Computed values

LAK gives Fe2MoNi2 [C2/m] (remark: doubtful: it includes the strain energy of another functional's geometry) an enthalpy of mixing ΔH_mix from the C2/m end members Fe3Ni2 and Mo3Ni2 of 148.6 meV per atom.